Computed values

DFT-r2SCAN gives a 180° wall with an (010) wall plane in the polar o-phase (Pca2_1) of ZrO2 (with the tetragonal pattern reversed and the polar layers shifted by half a cell, strained across the polar axis by -1.5% along a and 0% along b) (remark: not checked against measurements; the cell's two walls differ) a domain wall formation energy (DWE) of 257.2 mJ/m² and a barrier to translate the whole wall by one step with each O remaining in its original cation tetrahedron of 231.1 mJ/m². LDA on r2SCAN+rVV10 geometries predicts that a 180° wall with an (010) wall plane in the polar o-phase (Pca2_1) of HfO2 (-1% biaxial strain across the polar axis, wall with polar layers in register and the tetragonal pattern reversed (locally Pbca)) (remark: not checked against measurements) has a domain wall formation energy (DWE) of -56.5 mJ/m² and a collective domain-wall motion barrier (one step, O crossing the cation plane) of 238.1 mJ/m². HSE06 on r2SCAN+rVV10 geometries gives the (31-40)-oriented 180° domain wall in ZnO with the wurtzite structure (IDB* structure, kink-kink separation 3.5 cells, kink-mediated wall motion using the existing kinks, ε_biax = -4% (⊥ polar axis)) (remark: not checked against measurements) a domain wall formation energy (DWE) of 197.1 mJ/m² and a barrier to domain-wall propagation by one step, whole wall moving together of 103.5 mJ/m². LDA on r2SCAN+rVV10 geometries gives the 180° domain wall on (110) in polar orthorhombic (Pca21) Hf0.5Zr0.5O2 (with the tetragonal pattern kept and the polar layers shifted by half a cell, cations ordered in planes that alternate along b) (remark: not checked against measurements; the cell's two walls differ) a domain wall formation energy (DWE) of 412.7 mJ/m² and a barrier to translate the whole wall by one step with each O remaining in its original cation tetrahedron of 34.3 mJ/m². HSE06 on r2SCAN+rVV10 geometries predicts that the (11-20)-oriented 180° domain wall in GaN with the wurtzite structure (armchair-type inversion domain boundary, (0001) biaxial strain +5%) (remark: not checked against measurements) has a domain wall formation energy (DWE) of 264.7 mJ/m² and a barrier to domain-wall propagation by one step, whole wall moving together of 229.4 mJ/m². r2SCAN+rVV10 gives LiNb0.500Ta0.500O3 (space group R3c), 180° domain boundary on (11-20) (the Y wall, one random arrangement of 220 sites) (remark: not checked against measurements) a domain wall formation energy (DWE) of 125 mJ/m² and a mean areal energy barrier for flat-wall motion over one step of 31 mJ/m². DFT-r2SCAN predicts that the 180° ferroelectric domain wall on (110) in tetragonal PbTiO3 (+2% in-plane biaxial strain, polar axis out of plane) (remark: not checked against measurements; the wall didn't survive in r2SCAN+rVV10) has a domain wall formation energy (DWE) of 199.6 mJ/m² and a barrier to domain-wall propagation by one step, whole wall moving together of 128.4 mJ/m². DFT-r2SCAN gives the 180° domain wall on (21-30) in wurtzite AlN (an IDB* with a kink every 2½ cells, whose step moves those kinks, at +5% biaxial strain across the polar axis) (remark: not checked against measurements) a domain wall formation energy (DWE) of 213.9 mJ/m², a barrier to domain-wall propagation by one step, whole wall moving together of 114.8 mJ/m² and a polarization change across the domain wall of 223.0 μC/cm2. LDA on r2SCAN+rVV10 geometries gives the (11-20)-oriented 180° domain wall in Al0.917B0.083N with the wurtzite structure (armchair-type inversion domain boundary, one disorder realization with 240 sites) (remark: not checked against measurements) a domain wall formation energy (DWE) of 320 mJ/m² and a mean areal energy barrier for flat-wall motion over one step of 267 mJ/m². LDA on r2SCAN+rVV10 geometries gives the (11-20)-oriented 180° domain wall in Al0.917Lu0.083N with the wurtzite structure (armchair-type inversion domain boundary, one disorder realization with 240 sites) (remark: not checked against measurements) a domain wall formation energy (DWE) of 267 mJ/m² and a mean areal energy barrier for flat-wall motion over one step of 268 mJ/m². r2SCAN+rVV10 predicts that Li0.841Na0.159NbO3 (space group R3c), 180° domain boundary on (11-20) (the Y wall, one random arrangement of 220 sites) (remark: not checked against measurements) has a domain wall formation energy (DWE) of 161 mJ/m² and a mean areal energy barrier for flat-wall motion over one step of 32 mJ/m². HSE06 on r2SCAN+rVV10 geometries predicts that the (10-10)-oriented 180° domain wall in SiC with the wurtzite structure (zigzag 180° wall with IDB* atomic structure, +4% biaxial strain ⊥ P_s) (remark: not checked against measurements) has a domain wall formation energy (DWE) of 390.3 mJ/m² and a barrier to domain-wall propagation by one step, whole wall moving together of 871.0 mJ/m². r2SCAN+rVV10 gives the (10-10)-oriented 180° domain wall in Zn0.917Mg0.083O with the wurtzite structure (IDB*-type inversion domain wall (zigzag), one random occupation of a 216-site cell) (remark: not checked against measurements) a domain wall formation energy (DWE) of 182 mJ/m² and a mean areal energy barrier for flat-wall motion over one step of 237 mJ/m². RPA@r2SCAN on r2SCAN+rVV10 geometries predicts that the (10-10)-oriented 180° domain wall in BeO with the wurtzite structure (zigzag domain wall with the IDB* atomic structure) (remark: not checked against measurements; in a short cell, with convergence untested) has a domain wall formation energy (DWE) of 228 mJ/m² and a barrier to domain-wall propagation by one step, whole wall moving together of 534.0 mJ/m². r2SCAN on r2SCAN+rVV10 geometries predicts that the (10-10)-oriented 180° domain wall in Al0.667Mg0.167Ti0.167N with the wurtzite structure (IDB*-type inversion domain wall (zigzag), one random occupation of a 216-site cell) (remark: not checked against measurements) has a domain wall formation energy (DWE) of 185 mJ/m² and a mean areal energy barrier for flat-wall motion over one step of 376 mJ/m². HSE06 on r2SCAN+rVV10 geometries predicts that the (10-10)-oriented 180° domain wall in BN with the wurtzite structure (zigzag 180° wall with IDB* atomic structure, -4% biaxial strain ⊥ P_s) (remark: not checked against measurements) has a domain wall formation energy (DWE) of 983.4 mJ/m². LDA on r2SCAN+rVV10 geometries gives the 180° ferroelectric domain wall on (100) in tetragonal PbTi0.667Hf0.333O3 (random solid solution, one 180-site model) (remark: not checked against measurements; the walls aren't all flat) a domain wall formation energy (DWE) of 123 mJ/m². DFT-r2SCAN predicts that the (31-40)-oriented 180° domain wall in InN with the wurtzite structure (IDB* structure, kink-kink separation 3.5 cells, kink-mediated wall motion using the existing kinks, ε_biax = +4% (⊥ polar axis)) (remark: not checked against measurements; one structure has almost no gap) has a domain wall formation energy (DWE) of 177.3 mJ/m² and a barrier to domain-wall propagation by one step, whole wall moving together of 59.7 mJ/m². DFT-PBEsol predicts that LiTaO3 (space group R3c), 180° domain boundary on (10-10) (X-oriented 180° domain wall, biaxially strained by +2% transverse to the polar axis) (remark: not checked against measurements) has a domain wall formation energy (DWE) of 66.3 mJ/m², a barrier to domain-wall propagation by one step, whole wall moving together of 8.2 mJ/m² and a polarization change across the domain wall of 109.6 μC/cm2. LDA on r2SCAN+rVV10 geometries gives the 180° domain wall on (10-10) in wurtzite Al0.926Ca0.037Si0.037N (the zigzag inversion boundary IDB*, one random arrangement of 216 sites) (remark: not checked against measurements) a domain wall formation energy (DWE) of 240 mJ/m² and a mean areal energy barrier for flat-wall motion over one step of 520 mJ/m². r2SCAN+rVV10 gives the 180° domain wall on (10-10) in wurtzite MgS (the zigzag inversion boundary IDB*, at +3% biaxial strain across the polar axis) (remark: not checked against measurements) a domain wall formation energy (DWE) of 67.1 mJ/m², a barrier to domain-wall propagation by one step, whole wall moving together of 120.4 mJ/m², a field for barrierless sideways motion of the domain wall as a whole at T = 0 K of 14 MV/cm and a polarization change across the domain wall of 94.7 μC/cm2. HSE06 on r2SCAN+rVV10 geometries gives the 180° domain wall on (10-10) in wurtzite Ga0.667Y0.333N (the zigzag inversion boundary IDB*, one random arrangement of 216 sites) (remark: not checked against measurements) a domain wall formation energy (DWE) of 151 mJ/m² and a mean areal energy barrier for flat-wall motion over one step of 316 mJ/m². PBEsol on r2SCAN+rVV10 geometries gives LiNb0.636Ta0.364O3 (space group R3c), 180° domain boundary on (11-20) (the Y wall, one random arrangement of 220 sites) (remark: not checked against measurements) a domain wall formation energy (DWE) of 112 mJ/m² and a mean areal energy barrier for flat-wall motion over one step of 26 mJ/m². DFT-r2SCAN predicts that the (31-40)-oriented 180° domain wall in MgTe with the wurtzite structure (IDB* structure, kink-kink separation 3.5 cells, kink-mediated wall motion using the existing kinks, ε_biax = +3% (⊥ polar axis)) (remark: not checked against measurements) has a domain wall formation energy (DWE) of 54.5 mJ/m², a barrier to domain-wall propagation by one step, whole wall moving together of 32.6 mJ/m² and a polarization change across the domain wall of 79.7 μC/cm2.